amorphous In2O3 (in cells of 150 atoms) by DD-PBE0 (remark: a learned potential made the glass) -> electronic dielectric constant 4.20